{"formula": "La5Au2Zn", "sg": "I4/mcm, tetragonal", "xc": "r²SCAN", "atomic volume [Å^3/atom]": 29.5}